Simulation summary

SeSi2 (Cmcm, No. 63), H interstitial defect (H_i) by the study of a defect (r²SCAN+rVV10, against HSE06's band edges) → defect formation enthalpy at mid-gap E_F under the growth conditions most favourable to the defect 1.62 eV
Cd2Se4Sn (I-4, No. 82) by G₀W₀@r²SCAN (with r²SCAN's spin-orbit coupling added) → calculated lowest direct G₀W₀ quasiparticle gap including SOC 1.80 eV, calculated energy of the minimum direct gap above E_g in G₀W₀ with SO coupling 0.00 eV